Calculated properties

DFT-HSE06 run on RbH2OF (Pnma) finished: calculated band-gap energy = 7.35 eV
DFT-r2SCAN run on Ba2Au6Ge3 (P31m), neutral Ge vacancy, 33-atom cell finished: average DOS within approximately ±0.4 eV of the Fermi level = 0.346 states/eV per atom